Simulation summary

Formula & Symmetry & System & Method & Result & expt. \\
\hline
beta-Si$_{3}$N$_{4}$(0001) surface & P6$_{3}$/m & d$_{slab}$ = 5.8 Å & LDA & calculated energy band gap 2.3 eV & bulk Si3N4 (amorphous): band gap 5.0 eV (stoichiometric) \\
Hf$_{2}$TaNb$_{2}$CN$_{4}$ & Cm & - & PBEsol & volume 11 Å³ per atom & - \\